DFT results

pristine iridium (111) substrate, Br atom (in Br2Si; bonded to Si, and to Ir of the surface) of reacted SiBr4 (split into Br2Si (on Ir) and 2 × Br (on Ir)), coverage 0.98 per nm²; r2SCAN ΔSCF on r2SCAN+rVV10 geometries (remark: not checked against measurements; other products may be lower); Br 3d5/2 core-level shift (CLS) from Br bound to Si in gas-phase SiBr4 after conversion to the vacuum scale by adding the adsorbate-free surface's work function: -2.03 eV; Br 3d5/2 initial-state shift vs. Si-bound Br in SiBr4(g), adsorbate-free surface work function added: 0.78 eV; final-state term of ΔBE(Br 3d5/2) vs. Br bonded to Si in gas-phase SiBr4, after adding the work function Φ of the adsorbate-free surface: -2.81 eV
bare Rh(111), Br atom (bonded to 3 Rh of the surface; one of 3 alike) of reacted SiBr4 (split into BrSi (on Rh) and 3 × Br (on Rh)), coverage 1.01 per nm²; r2SCAN ΔSCF on r2SCAN+rVV10 geometries (remark: not checked against measurements; other products may be lower); Br 3d5/2 core-level shift (CLS) from Br bound to Si in gas-phase SiBr4 after conversion to the vacuum scale by adding the adsorbate-free surface's work function: -2.39 eV; Br 3d5/2 initial-state shift vs. Si-bound Br in SiBr4(g), adsorbate-free surface work function added: 0.77 eV; final-state term of ΔBE(Br 3d5/2) vs. Br bonded to Si in gas-phase SiBr4, after adding the work function Φ of the adsorbate-free surface: -3.16 eV
pristine ruthenium (0001) substrate, Br atom (bonded to Ti, and to Ru of the surface; one of 2 alike) of intact adsorbed TiBr4, coverage 0.99 per nm²; r2SCAN ΔSCF on r2SCAN+rVV10 geometries (remark: not checked against measurements; partly dissociated, with a bond stretched by over 18%); Br 3d5/2 core-level shift (CLS) from Br bound to Ti in gas-phase TiBr4 after conversion to the vacuum scale by adding the adsorbate-free surface's work function: -1.92 eV; Br 3d5/2 initial-state shift vs. Ti-bound Br in TiBr4(g), adsorbate-free surface work function added: 0.33 eV; final-state term of ΔBE(Br 3d5/2) vs. Br bonded to Ti in gas-phase TiBr4, after adding the work function Φ of the adsorbate-free surface: -2.25 eV
bare Cu(111), Br atom (in BBr2; bonded to B) of reacted BBr3 (split into BBr2 (on Cu) and Br (on Cu)), coverage 1.14 per nm²; r2SCAN ΔSCF on r2SCAN+rVV10 geometries (remark: not checked against measurements; other products may be lower); Br 3d5/2 core-level shift (CLS) from Br bound to B in gas-phase BBr3 after conversion to the vacuum scale by adding the adsorbate-free surface's work function: -2.64 eV; Br 3d5/2 initial-state shift vs. B-bound Br in BBr3(g), adsorbate-free surface work function added: 0.12 eV; final-state term of ΔBE(Br 3d5/2) vs. Br bonded to B in gas-phase BBr3, after adding the work function Φ of the adsorbate-free surface: -2.76 eV
hydroxylated α-Al2O3(0001), with 15.3 bridging OH per nm², Br atom (bonded to Sn; accepting an H bond from O; one of 4 alike) of intact adsorbed SnBr4, coverage 0.73 per nm²; PBEsol ΔSCF on r2SCAN+rVV10 geometries (remark: not checked against measurements; a bond of the surface opens; less sure, as electrons probably drifted into a level that the hole pulls down); Br 3d5/2 core-electron binding energy shift (ΔCEBE) relative to Br bound to Sn in an isolated SnBr4 molecule: -2.62 eV
hydroxylated monoclinic ZrO2(-111), with 4.5 bridging OH per nm², Br atom (bonded to Zr of the surface; accepting 2 H bonds from O) of reacted HBr (split into Br (on Zr) and H (on O)), coverage 0.75 per nm²; HSE06 ΔSCF on r2SCAN+rVV10 geometries (remark: not checked against measurements; other products may be lower); Br 3d5/2 core-electron binding energy shift (ΔCEBE) relative to Br bound to H in an isolated HBr molecule: -4.13 eV
clean NiAl(110) surface, Br atom (in Br3Si; bonded to Si, and to Al of the surface) of reacted SiBr4 (split into Br3Si (on Al and Ni) and Br (on Al and Ni)), coverage 1.08 per nm²; RPBE ΔSCF on r2SCAN+rVV10 geometries (remark: not checked against measurements; other products may be lower); Br 3d5/2 core-level shift (CLS) from Br bound to Si in gas-phase SiBr4 after conversion to the vacuum scale by adding the adsorbate-free surface's work function: -2.48 eV
hydroxylated m-HfO2(-111) slab with 2.3 singly coordinated and 2.3 bridge-bonded OH groups per nm² of surface, Br atom (bonded to Hf, and to Hf of the surface; one of 3 alike) of intact adsorbed HfBr4, coverage 0.76 per nm²; PBEsol ΔSCF on r2SCAN+rVV10 geometries (remark: not checked against measurements; at best metastable, as a reacted form is lower; a bond of the surface opens); Br 3d5/2 core-electron binding energy shift (ΔCEBE) relative to Br bound to Hf in an isolated HfBr4 molecule: -2.21 eV